Relaxed structures from a DFT study of Zr on Pt's site at the 1/2⟨110⟩ 60° dislocation in Pt (Fm-3m)

They can include metastable forms and reference structures, such as a clean host or a free molecule. Learned potentials proposed many of the starting structures, and made any amorphous part.

The defect in the dipole's cell (Pt629Zr), relaxed in PBEsol with the first 420 atoms held:
630
Lattice="42.2779 0 -0.6929 1.1936 27.1104 0.6847 0 0 8.3149" pbc="T T T"
Pt 19.886 1.14 -0.294
Pt 26.504 3.087 -0.287
Pt 40.86 10.074 -0.264
Pt 42.398 12.442 -0.335
Pt 14.929 1.365 -0.198
Pt 28.166 5.28 -0.194
Pt 23.306 5.441 -0.23
Pt 25.012 7.633 -0.173
Pt 39.349 7.726 -0.17
Pt 31.406 2.979 -0.138
Pt 41.211 3.319 -0.053
Pt 33.006 5.25 -0.098
Pt 37.839 5.403 -0.083
Pt 29.799 7.508 -0.136
Pt 34.577 7.553 -0.115
Pt 39.685 1.034 0.012
Pt 36.293 3.096 -0.031
Pt 6.497 8.136 0.16
Pt 19.104 19.406 0.208
Pt 3.283 10.302 0.276
Pt 1.832 7.935 0.397
Pt 19.376 26.111 0.375
Pt 3.902 3.552 0.641
Pt 0.425 5.613 0.55
Pt 2.385 1.282 0.67
Pt 5.384 5.79 0.67
Pt 7.409 1.505 0.841
Pt 42.799 23.824 0.782
Pt 22.359 1.022 1.047
Pt 17.409 1.259 1.143
Pt 24.053 3.176 1.091
Pt 40.049 12.33 1.115
Pt 41.607 14.702 1.062
Pt 12.444 1.446 1.191
Pt 19.124 3.394 1.151
Pt 9.064 3.68 1.159
Pt 30.59 5.237 1.244
Pt 25.738 5.352 1.16
Pt 20.866 5.542 1.173
Pt 15.929 5.752 1.247
Pt 27.405 7.556 1.227
Pt 22.625 7.728 1.214
Pt 41.734 7.829 1.162
Pt 38.498 9.97 1.181
Pt 33.849 3.011 1.324
Pt 14.135 3.605 1.255
Pt 35.419 5.313 1.308
Pt 40.266 5.507 1.277
Pt 10.762 5.854 1.346
Pt 32.19 7.507 1.269
Pt 36.963 7.631 1.253
Pt 17.899 7.949 1.26
Pt 13.284 8.148 1.343
Pt 24.306 9.941 1.27
Pt 19.616 10.17 1.302
Pt 37.2 0.908 1.405
Pt 42.171 1.156 1.377
Pt 38.747 3.204 1.353
Pt 8.763 8.133 1.436
Pt 14.958 10.408 1.369
Pt 21.236 12.392 1.36
Pt 16.558 12.638 1.411
Pt 2.049 26.11 1.411
Pt 7.009 26.345 1.436
Pt 10.299 10.499 1.458
Pt 11.866 12.784 1.473
Pt 18.149 14.861 1.467
Pt 13.451 15.044 1.499
Pt 8.742 15.061 1.545
Pt 15.062 17.283 1.539
Pt 10.327 17.362 1.539
Pt 7.154 19.589 1.536
Pt 3.893 21.74 1.505
Pt 8.726 21.892 1.52
Pt 5.439 24.047 1.453
Pt 5.625 10.413 1.583
Pt 7.17 12.741 1.56
Pt 4.032 14.919 1.631
Pt 5.595 17.263 1.58
Pt 2.381 19.417 1.591
Pt 16.719 19.502 1.596
Pt 11.931 19.631 1.558
Pt 13.566 21.857 1.617
Pt 10.327 24.161 1.561
Pt 4.186 8.041 1.68
Pt 0.937 10.184 1.742
Pt 2.468 12.557 1.679
Pt 0.869 17.07 1.684
Pt 18.426 21.693 1.653
Pt 20.14 23.853 1.695
Pt 15.229 24.049 1.711
Pt 21.849 25.993 1.715
Pt 11.971 26.372 1.709
Pt 16.908 26.219 1.792
Pt 2.878 5.714 1.933
Pt 1.406 3.435 2.005
Pt 4.893 1.414 2.082
Pt 41.839 25.987 2.124
Pt 6.46 3.672 2.175
Pt 42.273 19.314 2.337
Pt 42.398 12.442 2.437
Pt 19.886 1.14 2.478
Pt 9.943 1.492 2.474
Pt 26.504 3.087 2.484
Pt 21.594 3.28 2.498
Pt 23.306 5.441 2.541
Pt 40.859 10.074 2.507
Pt 14.929 1.365 2.573
Pt 31.406 2.979 2.634
Pt 16.637 3.508 2.587
Pt 28.166 5.28 2.577
Pt 18.411 5.65 2.59
Pt 8.079 5.824 2.644
Pt 29.799 7.508 2.636
Pt 25.012 7.633 2.599
Pt 39.349 7.726 2.602
Pt 20.252 7.835 2.617
Pt 36.293 3.096 2.741
Pt 41.211 3.319 2.719
Pt 11.615 3.668 2.662
Pt 33.006 5.25 2.674
Pt 37.839 5.403 2.688
Pt 13.394 5.828 2.683
Pt 34.577 7.553 2.657
Pt 15.576 8.061 2.684
Pt 21.955 10.049 2.667
Pt 17.285 10.295 2.717
Pt 39.685 1.034 2.783
Pt 11.017 8.177 2.773
Pt 12.629 10.482 2.798
Pt 18.898 12.518 2.77
Pt 14.214 12.732 2.826
Pt 2.986 23.939 2.84
Pt 4.534 26.236 2.789
Pt 6.497 8.136 2.932
Pt 7.97 10.47 2.898
Pt 9.519 12.784 2.899
Pt 15.803 14.967 2.87
Pt 11.096 15.078 2.904
Pt 17.423 17.193 2.923
Pt 7.96 17.331 2.938
Pt 12.695 17.344 2.923
Pt 4.767 19.512 2.939
Pt 9.541 19.634 2.925
Pt 1.466 21.637 2.916
Pt 6.312 21.83 2.886
Pt 11.142 21.902 2.95
Pt 7.883 24.131 2.87
Pt 9.486 26.403 2.935
Pt 3.283 10.302 3.048
Pt 4.817 12.664 3.001
Pt 6.387 15.004 2.968
Pt 3.231 17.173 3.01
Pt 19.104 19.406 2.98
Pt 14.325 19.58 2.967
Pt 15.994 21.783 3.035
Pt 12.779 24.121 3.044
Pt 1.679 14.814 3.077
Pt 17.681 23.958 3.103
Pt 19.376 26.111 3.147
Pt 1.832 7.935 3.169
Pt 14.443 26.308 3.173
Pt 0.425 5.613 3.322
Pt 2.385 1.282 3.441
Pt 3.902 3.552 3.412
Pt 5.385 5.79 3.442
Pt 7.409 1.505 3.613
Pt 42.799 23.824 3.553
Pt 22.359 1.022 3.818
Pt 41.607 14.702 3.833
Pt 17.409 1.259 3.915
Pt 24.053 3.176 3.863
Pt 19.124 3.394 3.923
Pt 9.064 3.68 3.931
Pt 25.738 5.352 3.931
Pt 20.866 5.543 3.944
Pt 41.734 7.829 3.933
Pt 40.049 12.33 3.886
Pt 12.444 1.446 3.963
Pt 14.135 3.605 4.027
Pt 30.59 5.237 4.016
Pt 40.266 5.507 4.048
Pt 15.929 5.752 4.018
Pt 32.19 7.507 4.04
Pt 27.405 7.556 3.998
Pt 36.963 7.631 4.025
Pt 22.625 7.728 3.986
Pt 17.9 7.949 4.032
Pt 24.306 9.941 4.042
Pt 38.498 9.97 3.953
Pt 42.171 1.156 4.149
Pt 33.849 3.011 4.096
Pt 38.747 3.204 4.125
Pt 35.419 5.313 4.079
Pt 10.763 5.854 4.118
Pt 13.284 8.148 4.114
Pt 19.616 10.17 4.074
Pt 14.958 10.408 4.14
Pt 21.236 12.392 4.132
Pt 37.2 0.908 4.177
Pt 8.763 8.133 4.208
Pt 10.299 10.499 4.23
Pt 16.558 12.638 4.183
Pt 11.866 12.784 4.245
Pt 18.149 14.861 4.239
Pt 5.439 24.047 4.225
Pt 2.049 26.11 4.182
Pt 7.009 26.345 4.208
Pt 7.17 12.741 4.331
Pt 13.451 15.044 4.271
Pt 8.742 15.061 4.316
Pt 15.062 17.283 4.311
Pt 10.327 17.362 4.311
Pt 7.153 19.589 4.308
Pt 11.931 19.631 4.33
Pt 3.893 21.74 4.277
Pt 8.726 21.892 4.292
Pt 10.327 24.161 4.332
Pt 5.625 10.413 4.355
Pt 2.468 12.557 4.45
Pt 4.032 14.919 4.403
Pt 5.595 17.263 4.352
Pt 2.381 19.417 4.362
Pt 16.719 19.502 4.367
Pt 18.426 21.693 4.425
Pt 13.566 21.857 4.389
Pt 4.186 8.041 4.452
Pt 0.937 10.184 4.514
Pt 0.869 17.07 4.456
Pt 20.14 23.853 4.467
Pt 15.229 24.049 4.482
Pt 21.849 25.992 4.487
Pt 11.971 26.372 4.48
Pt 16.908 26.219 4.564
Pt 2.878 5.714 4.705
Pt 1.406 3.435 4.777
Pt 4.894 1.414 4.854
Pt 6.46 3.672 4.947
Pt 41.839 25.987 4.895
Pt 42.273 19.314 5.109
Pt 19.886 1.14 5.25
Pt 9.943 1.492 5.246
Pt 42.398 12.442 5.208
Pt 14.929 1.365 5.345
Pt 26.504 3.087 5.256
Pt 21.594 3.28 5.27
Pt 28.166 5.28 5.349
Pt 23.306 5.441 5.313
Pt 40.859 10.074 5.279
Pt 31.406 2.979 5.406
Pt 16.638 3.508 5.359
Pt 11.615 3.668 5.433
Pt 33.006 5.25 5.445
Pt 18.412 5.65 5.362
Pt 8.079 5.824 5.416
Pt 29.799 7.508 5.408
Pt 25.012 7.633 5.37
Pt 34.577 7.553 5.428
Pt 39.349 7.726 5.373
Pt 20.252 7.835 5.389
Pt 21.955 10.049 5.439
Pt 36.293 3.096 5.513
Pt 41.211 3.319 5.491
Pt 37.839 5.403 5.46
Pt 13.394 5.828 5.455
Pt 15.576 8.061 5.456
Pt 11.017 8.177 5.545
Pt 17.285 10.295 5.489
Pt 18.898 12.518 5.542
Pt 39.685 1.034 5.555
Pt 12.629 10.482 5.569
Pt 14.214 12.732 5.597
Pt 15.803 14.967 5.641
Pt 2.986 23.939 5.612
Pt 7.883 24.131 5.642
Pt 4.534 26.236 5.56
Pt 6.497 8.136 5.703
Pt 7.97 10.47 5.67
Pt 9.519 12.784 5.67
Pt 6.387 15.004 5.739
Pt 11.096 15.078 5.675
Pt 17.423 17.193 5.695
Pt 7.96 17.331 5.71
Pt 12.695 17.344 5.695
Pt 4.767 19.512 5.711
Pt 9.541 19.634 5.697
Pt 14.325 19.58 5.739
Pt 1.465 21.637 5.688
Pt 6.312 21.83 5.658
Pt 11.142 21.902 5.722
Pt 9.486 26.403 5.706
Pt 3.283 10.302 5.819
Pt 4.817 12.664 5.772
Pt 1.679 14.814 5.848
Pt 3.231 17.173 5.782
Pt 19.104 19.406 5.751
Pt 15.994 21.783 5.807
Pt 12.779 24.121 5.815
Pt 1.832 7.935 5.94
Pt 17.68 23.958 5.875
Pt 19.376 26.111 5.919
Pt 14.443 26.308 5.944
Pt 0.425 5.613 6.093
Pt 2.385 1.282 6.213
Pt 3.902 3.552 6.184
Pt 5.385 5.79 6.213
Pt 42.799 23.824 6.325
Pt 7.409 1.505 6.384
Pt 22.359 1.022 6.59
Pt 24.053 3.176 6.634
Pt 41.607 14.702 6.605
Pt 17.409 1.259 6.687
Pt 12.444 1.446 6.735
Pt 19.124 3.394 6.695
Pt 9.064 3.68 6.702
Pt 25.738 5.352 6.703
Pt 20.866 5.543 6.716
Pt 41.734 7.829 6.705
Pt 38.498 9.97 6.725
Pt 40.049 12.33 6.658
Pt 14.135 3.605 6.798
Pt 30.59 5.237 6.788
Pt 40.266 5.507 6.82
Pt 15.929 5.752 6.79
Pt 32.19 7.507 6.812
Pt 27.405 7.556 6.77
Pt 36.963 7.631 6.797
Pt 22.625 7.728 6.758
Pt 17.9 7.949 6.803
Pt 24.306 9.941 6.814
Pt 19.616 10.17 6.846
Pt 37.2 0.908 6.948
Pt 42.171 1.156 6.921
Pt 33.849 3.011 6.867
Pt 38.747 3.204 6.897
Pt 35.419 5.313 6.851
Pt 10.762 5.854 6.889
Pt 13.284 8.148 6.886
Pt 14.958 10.408 6.912
Pt 21.236 12.392 6.904
Pt 8.763 8.133 6.98
Pt 10.299 10.499 7.002
Pt 16.558 12.638 6.954
Pt 11.866 12.784 7.017
Pt 18.149 14.861 7.011
Pt 13.451 15.044 7.042
Pt 3.893 21.74 7.048
Pt 5.439 24.047 6.996
Pt 2.049 26.11 6.954
Pt 7.009 26.345 6.979
Pt 5.625 10.413 7.126
Pt 7.17 12.741 7.103
Pt 8.742 15.061 7.088
Pt 5.595 17.263 7.123
Pt 15.062 17.283 7.083
Pt 10.327 17.362 7.083
Pt 2.381 19.417 7.134
Pt 16.719 19.502 7.139
Pt 7.153 19.589 7.08
Pt 11.931 19.631 7.101
Pt 8.726 21.892 7.063
Pt 10.327 24.161 7.104
Pt 4.186 8.041 7.224
Pt 2.468 12.557 7.222
Pt 4.032 14.919 7.174
Pt 0.869 17.07 7.227
Pt 18.426 21.693 7.196
Pt 13.566 21.857 7.16
Pt 20.14 23.853 7.239
Pt 0.937 10.184 7.286
Pt 15.229 24.049 7.254
Pt 21.849 25.992 7.259
Pt 16.908 26.219 7.336
Pt 11.971 26.372 7.252
Pt 1.406 3.435 7.549
Pt 2.878 5.714 7.477
Pt 4.893 1.414 7.625
Pt 6.46 3.672 7.718
Pt 41.839 25.987 7.667
Pt 42.273 19.314 7.88
Pt 9.943 1.492 8.018
Pt 21.594 3.28 8.042
Pt 16.637 3.508 8.131
Pt 18.411 5.65 8.134
Pt 11.615 3.668 8.205
Pt 8.079 5.824 8.187
Pt 13.393 5.828 8.227
Pt 20.252 7.835 8.16
Pt 15.576 8.061 8.227
Pt 21.955 10.049 8.211
Pt 11.017 8.177 8.317
Pt 17.285 10.295 8.261
Pt 12.629 10.482 8.341
Pt 18.898 12.518 8.314
Pt 4.533 26.236 8.332
Pt 7.97 10.47 8.442
Pt 14.214 12.732 8.369
Pt 9.519 12.784 8.442
Pt 15.803 14.967 8.413
Pt 11.096 15.078 8.447
Pt 6.312 21.83 8.429
Pt 2.986 23.939 8.384
Pt 7.883 24.131 8.414
Pt 4.817 12.664 8.544
Pt 6.387 15.004 8.511
Pt 17.423 17.193 8.467
Pt 7.96 17.331 8.482
Pt 12.695 17.344 8.467
Pt 4.767 19.512 8.483
Pt 9.541 19.634 8.468
Pt 14.325 19.58 8.511
Pt 1.465 21.637 8.46
Pt 11.142 21.902 8.493
Pt 9.485 26.403 8.478
Pt 1.679 14.814 8.62
Pt 3.231 17.173 8.554
Pt 15.994 21.783 8.578
Pt 17.68 23.958 8.647
Pt 12.779 24.121 8.587
Pt 14.443 26.308 8.716
Pt 24.826 0.912 -0.367
Pt 29.763 0.768 -0.276
Pt 39.258 14.586 -0.259
Pt 36.134 9.881 -0.16
Pt 37.695 12.226 -0.21
Pt 26.67 9.847 -0.117
Pt 31.403 9.783 -0.119
Pt 28.282 12.094 -0.078
Pt 32.985 12.089 -0.126
Pt 29.864 14.379 -0.054
Pt 34.551 14.408 -0.137
Pt 34.732 0.807 -0.013
Pt 23.577 12.266 -0.046
Pt 25.167 14.483 0.006
Pt 26.749 16.709 0.05
Pt 31.417 16.691 -0.043
Pt 32.94 19.01 -0.019
Pt 20.488 14.736 0.059
Pt 22.097 16.957 0.117
Pt 28.356 18.96 0.091
Pt 31.152 21.316 0.117
Pt 23.789 19.184 0.164
Pt 25.85 21.376 0.172
Pt 20.872 21.597 0.25
Pt 27.637 23.515 0.157
Pt 29.298 25.692 0.24
Pt 32.739 23.508 0.3
Pt 22.621 23.74 0.269
Pt 24.332 25.87 0.276
Pt 34.355 25.665 0.591
Pt 36.347 21.351 0.742
Pt 37.837 23.592 0.775
Pt 39.354 25.863 0.751
Pt 41.309 21.53 0.867
Pt 27.288 0.827 1.028
Pt 39.9 19.206 1.012
Pt 38.444 16.838 1.138
Pt 28.954 3.016 1.154
Pt 35.34 12.138 1.225
Pt 36.905 14.479 1.192
Pt 32.246 0.744 1.265
Pt 29.037 9.796 1.27
Pt 33.769 9.808 1.252
Pt 30.634 12.067 1.287
Pt 25.928 12.161 1.321
Pt 32.21 14.345 1.301
Pt 33.748 16.673 1.294
Pt 35.244 19.001 1.257
Pt 27.515 14.398 1.364
Pt 22.827 14.607 1.419
Pt 29.086 16.655 1.398
Pt 30.655 18.978 1.393
Pt 24.421 16.826 1.472
Pt 19.764 17.079 1.524
Pt 26.068 19.066 1.536
Pt 28.39 21.295 1.491
Pt 30.123 23.484 1.547
Pt 21.453 19.299 1.576
Pt 33.678 21.316 1.599
Pt 23.324 21.488 1.605
Pt 25.111 23.617 1.598
Pt 26.809 25.76 1.621
Pt 31.794 25.654 1.744
Pt 35.281 23.479 2.02
Pt 36.846 25.734 2.109
Pt 38.861 21.43 2.247
Pt 40.329 23.708 2.184
Pt 24.826 0.91 2.406
Pt 40.791 16.958 2.446
Pt 29.758 0.765 2.496
Pt 39.258 14.586 2.513
Pt 37.564 19.096 2.49
Pt 36.134 9.879 2.613
Pt 32.99 12.061 2.649
Pt 37.695 12.225 2.562
Pt 34.553 14.398 2.635
Pt 36.1 16.725 2.606
Pt 31.401 9.775 2.654
Pt 26.669 9.851 2.654
Pt 28.282 12.094 2.693
Pt 23.579 12.267 2.725
Pt 29.865 14.361 2.719
Pt 31.419 16.652 2.735
Pt 34.723 0.8 2.757
Pt 25.168 14.486 2.778
Pt 20.488 14.735 2.831
Pt 26.749 16.716 2.823
Pt 28.389 18.979 2.843
Pt 32.922 19.008 2.755
Pt 30.99 21.285 2.838
Pt 22.094 16.951 2.888
Pt 23.761 19.18 2.938
Pt 25.811 21.383 2.949
Pt 27.607 23.513 2.935
Pt 20.865 21.596 3.023
Pt 22.615 23.739 3.042
Pt 29.281 25.694 3.019
Pt 24.329 25.868 3.048
Pt 32.673 23.46 3.076
Pt 34.323 25.643 3.358
Pt 36.375 21.348 3.511
Pt 37.843 23.595 3.543
Pt 39.353 25.865 3.521
Pt 41.31 21.53 3.639
Pt 27.287 0.825 3.802
Pt 39.899 19.206 3.786
Pt 28.953 3.016 3.925
Pt 38.444 16.837 3.912
Pt 32.247 0.743 4.035
Pt 29.037 9.797 4.043
Pt 33.769 9.808 4.029
Pt 35.341 12.139 3.999
Pt 36.906 14.479 3.964
Pt 35.241 18.998 3.988
Pt 30.635 12.068 4.061
Pt 25.928 12.161 4.094
Pt 27.516 14.4 4.136
Pt 32.21 14.354 4.061
Pt 33.747 16.681 4.067
Pt 22.827 14.607 4.191
Pt 29.086 16.66 4.164
Pt 24.42 16.825 4.246
Pt 30.646 18.987 4.207
Pt 19.765 17.08 4.297
Pt 26.067 19.063 4.263
Pt 28.399 21.293 4.282
Pt 30.118 23.474 4.322
Pt 21.455 19.301 4.353
Pt 33.76 21.322 4.351
Pt 23.329 21.489 4.382
Pt 25.113 23.615 4.379
Pt 26.809 25.758 4.398
Pt 31.793 25.649 4.512
Pt 35.317 23.497 4.786
Pt 36.86 25.742 4.877
Pt 38.861 21.426 5.022
Pt 40.331 23.707 4.955
Pt 24.827 0.911 5.178
Pt 40.791 16.958 5.218
Pt 29.762 0.768 5.266
Pt 37.696 12.226 5.334
Pt 39.258 14.586 5.285
Pt 37.543 19.098 5.265
Pt 26.67 9.848 5.425
Pt 31.403 9.784 5.427
Pt 36.134 9.881 5.385
Pt 32.985 12.09 5.422
Pt 34.551 14.41 5.406
Pt 36.098 16.734 5.376
Pt 34.735 0.81 5.528
Pt 28.282 12.096 5.464
Pt 23.576 12.266 5.495
Pt 29.865 14.38 5.493
Pt 25.166 14.481 5.55
Pt 31.414 16.694 5.517
Pt 32.934 19.018 5.52
Pt 31.222 21.321 5.548
Pt 20.488 14.736 5.602
Pt 26.75 16.707 5.595
Pt 28.354 18.96 5.607
Pt 22.097 16.958 5.661
Pt 23.791 19.185 5.712
Pt 25.861 21.376 5.723
Pt 27.638 23.511 5.715
Pt 20.873 21.599 5.797
Pt 22.622 23.741 5.815
Pt 29.3 25.686 5.793
Pt 24.333 25.87 5.82
Pt 32.757 23.509 5.853
Pt 34.361 25.671 6.132
Pt 36.362 21.349 6.285
Pt 37.848 23.593 6.316
Pt 39.359 25.864 6.294
Pt 41.308 21.529 6.411
Pt 27.291 0.828 6.572
Pt 39.897 19.206 6.557
Pt 28.954 3.017 6.697
Pt 36.905 14.482 6.736
Pt 38.442 16.841 6.683
Pt 32.255 0.75 6.808
Pt 29.037 9.797 6.813
Pt 33.768 9.816 6.798
Pt 30.633 12.08 6.832
Pt 35.339 12.144 6.769
Pt 32.203 14.39 6.839
Pt 33.753 16.69 6.837
Pt 35.222 19.005 6.78
Pt 25.922 12.148 6.865
Pt 27.507 14.38 6.907
Pt 29.088 16.684 6.942
Pt 22.827 14.608 6.963
Pt 24.423 16.827 7.016
Zr 30.623 19.071 6.953
Pt 28.508 21.289 7.043
Pt 19.766 17.08 7.068
Pt 26.092 19.06 7.057
Pt 21.46 19.303 7.122
Pt 33.712 21.323 7.136
Pt 23.348 21.492 7.149
Pt 30.189 23.469 7.087
Pt 25.128 23.619 7.146
Pt 26.818 25.761 7.167
Pt 31.81 25.665 7.284
Pt 35.314 23.492 7.559
Pt 40.33 23.707 7.729
Pt 36.864 25.741 7.651
Pt 38.857 21.427 7.795
Pt 40.791 16.958 7.989
Pt 37.54 19.103 8.034
Pt 36.099 16.734 8.15
